With DFT-r2SCAN, we obtain for the Σ5 (310)[001] symmetric tilt grain boundary in bcc Mo (pulled along its normal at 0 K with the lateral lattice held, 52-site bicrystal 5.2 Å across at its narrowest with boundaries 13 Å apart, 450 eV cutoff, strain counted from the clean bicrystal's length, tension positive) (remark: not fully relaxed) a normal stress σ at a strain of 12% of 17.0 GPa.